## TlMgYCl6 (P312)
PET-OMat-S (machine-learned potential) results
incompressibility: 17 GPa

## trigonal F6K2Zr (P-31m)
SevenNet-l3i5 (machine-learned potential) results
incompressibility: 30 GPa

## BaMg4Ge3 (P4/mmm)
GGA-PBEsol results
incompressibility: 51 GPa

## orthorhombic AgPt2Ta (Pmm2)
EAM (force field) results
incompressibility: 113 GPa

## orthorhombic Ag7Cu (Fmmm)
PET-OMAD-S (machine-learned potential) results
incompressibility: 116 GPa

## tetragonal Au3Ti (P4/mmm)
PET-OMat-S (machine-learned potential) results
incompressibility: 136 GPa

## monoclinic MnPd2 (C2/m)
SevenNet-0 (machine-learned potential) results
remark: not the ground state
incompressibility: 107 GPa

## monoclinic La4Ni3PtSi4 (C2)
GGA-PBEsol results
incompressibility: 105 GPa

## cubic MoVZr2 (Fm-3m)
HSE06 results
remark: not the ground state; doubtful
incompressibility: 135 GPa

## hexagonal CaIrP (P-6m2)
GGA-PBEsol results
incompressibility: 109 GPa

## tetragonal B2GaInN4 (I-42m)
GGA-PBEsol results
incompressibility: 239 GPa

## tetragonal Ba2F2OSe2V2 (I4/mmm)
GGA-PBEsol results
remark: not the ground state; doubtful: it relaxed to a cell whose proportions differ from the given one's by over 8%
incompressibility: 80 GPa

## monoclinic Mg2O4Zr (C2/m)
GGA-PBEsol results
incompressibility: 135 GPa

## hexagonal CMoNbRu (P-6m2)
GGA-PBEsol results
incompressibility: 277 GPa

## CdScSe2 (R-3m)
PET-OMat-S (machine-learned potential) results
incompressibility: 50 GPa

## tetragonal Ge3LaMg4 (P4/mmm)
r²SCAN results
incompressibility: 61 GPa

## monoclinic Al2GaIn3Sb6 (C2/m)
GGA-PBEsol results
incompressibility: 60 GPa

## monoclinic Ag2Au2Ba2GeSn3 (C2)
GGA-PBEsol results
incompressibility: 64 GPa

## Zr6CuIn (Pm-3)
HSE06 results
incompressibility: 98 GPa

## orthorhombic O4SiZn2 (Pbam)
GGA-PBEsol results
incompressibility: 185 GPa

## rhombohedral PbSn4Te5 (R-3m)
GGA-PBEsol results
incompressibility: 46 GPa

## rhombohedral B2In2PSb3 (R3m)
GGA-PBEsol results
incompressibility: 62 GPa

## tetragonal PtV (P4/mmm)
r²SCAN results
incompressibility: 266 GPa

## Cd2Zn3S3Te2 (R3m)
PET-MAD-S 1.6 (machine-learned potential) results
incompressibility: 54 GPa